{"formula": "F⁻ production by DEA to gas-phase NbFCl2 with NbCl2 as the neutral fragment", "xc": "CCSD(T)//ωB97X-D3(BJ)", "remark": "not checked against measurements", "thermochemical threshold at 0 K [eV]": 2.46}
{"formula": "gas-phase dissociative electron attachment e⁻ + LaCl3(OMe2) → LaCl2(OMe2) + Cl⁻", "xc": "B2GP-PLYP-D3(BJ)//ωB97X-D3(BJ)", "remark": "not checked against measurements", "thermochemical threshold at 0 K [eV]": 2.08}
{"formula": "formation of the WCl4⁺/S⁻ ion pair in electron collisions with free WSCl4 molecules", "xc": "CCSD(T)//ωB97X-D3(BJ)", "remark": "not checked against measurements; some of this molecule's thresholds have a large triples correction", "thermochemical threshold at 0 K [eV]": 10.20}
{"formula": "gas-phase DEA reaction AsO2I + e⁻ → AsO2⁻ + I", "xc": "ωB97M-V//ωB97X-D3(BJ)", "remark": "not checked against measurements", "thermochemical threshold at 0 K [eV]": -2.15}
{"formula": "gas-phase dissociative electron attachment e⁻ + HfMeF2 → HfF2 + CH3⁻", "xc": "ωB97M-V//ωB97X-D3(BJ)", "remark": "not checked against measurements; the spin-orbit correction may lower a closed shell slightly too much", "thermochemical threshold at 0 K [eV]": 2.89}
{"formula": "the gas-phase dissociative electron attachment e⁻ + 2-C4F8 → CF3CFCFCF2 + F⁻", "case": "parent molecule: (E)-octafluoro-2-butene", "xc": "ωB97M-V//ωB97X-D3(BJ)", "remark": "not checked against measurements", "thermochemical threshold at 0 K [eV]": 1.51}
{"formula": "the gas-phase ion-pair formation e⁻ + AlH3(SMe2) → AlH3⁻ + Me2S⁺ + e⁻", "xc": "r²SCAN-D4//ωB97X-D3(BJ)", "remark": "not checked against measurements", "thermochemical threshold at 0 K [eV]": 8.80}
{"formula": "gas-phase dissociative ionization e⁻ + BH(NHMe)2 → BH(NHMe) + NHMe⁺ (rearranged) + 2 e⁻", "xc": "CCSD(T)//ωB97X-D3(BJ)", "remark": "not checked against measurements", "thermochemical threshold at 0 K [eV]": 11.19}